Simulation summary

Within DLPNO-CCSD(T)/CBS//B3LYP-D4 plus ωB97M-V/SMD solvation with no outer waters and a literature proton hydration energy, the acid dissociation [CoCl(H2O)5]²⁺ ⇌ [CoCl(OH)(H2O)4]⁺ + H⁺ in water (remark: the same calculation in ωB97M-V/SMD missed its lab check; the method's mean absolute error on like measurements is 4.4 log units; a large T1 diagnostic; a closed shell was kept, though an open one is lower; a species may have a lower form) is found to have a negative base-10 logarithm of the acid dissociation constant at 25 °C of -2.2.
Within PBE0-D3(BJ)/SMD//B3LYP-D4 with 12 explicit outer waters, the acid dissociation [CoF(H2O)5]⁺ ⇌ [CoF(OH)(H2O)4] + H⁺ in water (remark: the same calculation in ωB97M-V/SMD missed its lab check; the method's mean absolute error on like measurements is 2.2 log units) is found to have a negative base-10 logarithm of the acid dissociation constant at 25 °C of 8.1.
Within ωB97M-V/SMD//B3LYP-D4 with 12 explicit outer waters, C6H8O7(aq) ⇌ H⁺(aq) + C6H7O7⁻(aq) (ligand, in any protonation state: citrate) (remark: the method's mean absolute error on like measurements is 1.1 log units) is found to have a negative base-10 logarithm of the acid dissociation constant at 25 °C of 2.7 and a standard Gibbs energy of reaction (ΔrG°) at 25 °C of 15.5 kJ mol⁻¹.
Within ωB97M-V/SMD//B3LYP-D4 with 12 explicit outer waters plus a DLPNO-CCSD(T) correction found without them, the acid dissociation [TiO(C2H4O2)(H2O)4]²⁺ ⇌ [TiO(C2H3O2)(H2O)4]⁺ + H⁺ in water (ligand, in any protonation state: acetate) (remark: the same calculation in ωB97M-V/SMD missed its lab check; the method's mean absolute error on like measurements is 1.9 log units) is found to have a negative base-10 logarithm of the acid dissociation constant at 25 °C of -2.2.